Simulation summary

## monoclinic C2H6Mg (P21/c)
r2SCAN+D3(BJ) results
mean distance from the Mg site to its 2 nearest neighbours: 2.195 Å

## MgCN2 (C2/m)
rev-vdW-DF2 results
mean distance from the Mg site to its 2 nearest neighbours: 2.203 Å